Calculated properties

Compound & Space group & Theory & Remark & Result \\
\hline
KRuO3 & P21/m & TPSS & doubtful: it includes the strain energy of another functional's geometry & formation energy -1.2 eV atom⁻¹ \\
NiPdP & P-62m & HSE & - & average volume per atom 13 Å³/atom \\